Simulation summary

Within rev-vdW-DF2, MoNb2TiO10 [P21/m] is found to have a V/N of 13.7 A^3/atom.
Cd4Al6Te13 [I-43m] was studied in r2SCAN+rVV10, where its V/N equals 37.3 A^3/atom.
Within r2SCAN, Al2PdBa2Si3S12 [I4/mcm] is found to have a V/N of 26.7 A^3/atom.
Within r2SCAN, Ga4ZrLu [Imm2] is found to have a V/N of 18.1 A^3/atom.